DFT-HSE06 run on Zr2OsCo in #166, (110) biaxial strain, ε = +1.5% (remark: not the ground state) finished: net magnetic moment μ = 0.00 Bohr magnetons per atom
BEEF-vdW run on Zr2VS4Te2 in Cm, +4.5% shear strain between [010] and [001] finished: net magnetic moment μ = 0.14 Bohr magnetons per atom
DFT-PBEsol run on Mn2CoPt in #65, cell parameters taken from Mn2CoNi (remark: doubtful) finished: net magnetic moment μ = 0.16 Bohr magnetons per atom
optB86b-vdW+SOC run on Pt3Ni3Mg2 in #47 finished: net magnetic moment μ = 0.22 Bohr magnetons per atom
DFT (LDA) run on BiCrCl6 in #5 finished: net magnetic moment μ = 0.38 Bohr magnetons per atom
mBEEF run on Ba2CuFeO3S in #129, under biaxial strain of -3.6% in the (100) plane, other dimensions fixed finished: net magnetic moment μ = 0.61 Bohr magnetons per atom
DFT-PBEsol run on PdNi4 in C2/m finished: net magnetic moment μ = 0.57 Bohr magnetons per atom
WC run on Co3Pt2 in #164, (0001) biaxial strain, ε = +0.75% finished: net magnetic moment μ = 1.09 Bohr magnetons per atom